DFT results

Ti3TcRh2 in P4/mmm by r²SCAN -> density 8.41 g/cc, decomposition energy ΔE_d (compound minus competing phases) 5 meV/atom, energy of cohesion 6.00 eV per atom, density of states at the Fermi level 0.59 per eV per atom
PdSn2 in #225 by r²SCAN -> density 8.37 g/cc, decomposition energy ΔE_d (compound minus competing phases) -3 meV/atom, energy of cohesion 3.85 eV per atom, density of states at the Fermi level 0.35 per eV per atom
LiMg6GaTe8 in #216 by r²SCAN+rVV10 -> density 3.98 g/cc, decomposition energy ΔE_d (compound minus competing phases) 37 meV/atom, energy of cohesion 3.14 eV per atom
InCrNbO7 in #147 by r²SCAN+rVV10 -> density 4.56 g/cc, decomposition energy ΔE_d (compound minus competing phases) 92 meV/atom, energy of cohesion 5.44 eV per atom
chalcopyrite AgInTe2 by r²SCAN -> density 5.82 g/cc, decomposition energy ΔE_d (compound minus competing phases) -37 meV/atom, energy of cohesion 2.83 eV per atom [measured: density 6.12 g/cm³ (chalcopyrite, X-ray), cohesive energy 2.68 eV per atom (heat of atomization)]
Sc5O6 in #12 by r²SCAN -> density 4.19 g/cc, decomposition energy ΔE_d (compound minus competing phases) 82 meV/atom, energy of cohesion 6.81 eV per atom, density of states at the Fermi level 0.36 per eV per atom
Sr7Si21N32 in Pm by r²SCAN -> density 3.79 g/cc, decomposition energy ΔE_d (compound minus competing phases) 40 meV/atom
Cs3Sc8Th3Se16 in #166 by r²SCAN -> density 5.48 g/cc, decomposition energy ΔE_d (compound minus competing phases) 31 meV/atom, energy of cohesion 4.95 eV per atom, density of states at the Fermi level 0.42 per eV per atom
Pb4HfTi3O16 in #13 by r²SCAN+rVV10 -> density 8.17 g/cc, decomposition energy ΔE_d (compound minus competing phases) 22 meV/atom, energy of cohesion 5.55 eV per atom
Ga2Ge2AsTe in #164 by r²SCAN+rVV10 -> density 5.36 g/cc, decomposition energy ΔE_d (compound minus competing phases) 45 meV/atom, energy of cohesion 3.53 eV per atom
Pt2SbAs3 in P21 by r²SCAN+rVV10 -> density 10.67 g/cc, decomposition energy ΔE_d (compound minus competing phases) 37 meV/atom, energy of cohesion 4.58 eV per atom
Fe6CoPd3 in #12 by r²SCAN -> density 9.19 g/cc, energy of cohesion 4.56 eV per atom, density of states at the Fermi level 0.607 per eV per atom
B3C2N5 in #156 by r²SCAN+rVV10 -> density 3.38 g/cc, decomposition energy ΔE_d (compound minus competing phases) 346 meV/atom, energy of cohesion 6.34 eV per atom
BeSi4O9 in #77 by r²SCAN -> density 2.51 g/cc, decomposition energy ΔE_d (compound minus competing phases) 111 meV/atom, energy of cohesion 6.34 eV per atom
NiPbGe in #63 by r²SCAN -> density 9.52 g/cc, decomposition energy ΔE_d (compound minus competing phases) 72 meV/atom, energy of cohesion 3.88 eV per atom, density of states at the Fermi level 0.48 per eV per atom
LuSbO3 in #62 by r²SCAN -> density 8.07 g/cc, decomposition energy ΔE_d (compound minus competing phases) 143 meV/atom, energy of cohesion 5.58 eV per atom
Pd2AuAl in #129 by r²SCAN -> density 11.98 g/cc, decomposition energy ΔE_d (compound minus competing phases) 16 meV/atom, energy of cohesion 4.42 eV per atom, density of states at the Fermi level 0.31 per eV per atom
U2Tc3Si5 in P4/mnc by r²SCAN -> density 9.18 g/cc, decomposition energy ΔE_d (compound minus competing phases) -32 meV/atom, energy of cohesion 5.91 eV per atom, density of states at the Fermi level 0.69 per eV per atom
FeNiPt in #65 by r²SCAN -> density 13.35 g/cc, decomposition energy ΔE_d (compound minus competing phases) 23 meV/atom, energy of cohesion 5.25 eV per atom, density of states at the Fermi level 0.75 per eV per atom
defect chalcopyrite HgAl2Te4 by r²SCAN+rVV10 -> density 5.65 g/cc, decomposition energy ΔE_d (compound minus competing phases) -29 meV/atom, energy of cohesion 3.06 eV per atom [measured: density 5.81 g/cm³ (defect chalcopyrite, structure assignment uncertain)]
PbCu16Be7Ge8Te32 in P1 by HSEsol -> density 6.04 g/cc
Sc3Nb2Si3 in #193 by r²SCAN -> density 4.69 g/cc, decomposition energy ΔE_d (compound minus competing phases) 6 meV/atom, energy of cohesion 5.64 eV per atom, density of states at the Fermi level 0.53 per eV per atom
ThMg34B70 in #175 by PBEsol -> density 2.98 g/cc, decomposition energy ΔE_d (compound minus competing phases) 25 meV/atom, density of states at the Fermi level 0.23 per eV per atom
Ge2SiSe4Br4 in #17 by r²SCAN+rVV10 -> density 3.83 g/cc, decomposition energy ΔE_d (compound minus competing phases) 33 meV/atom, energy of cohesion 3.23 eV per atom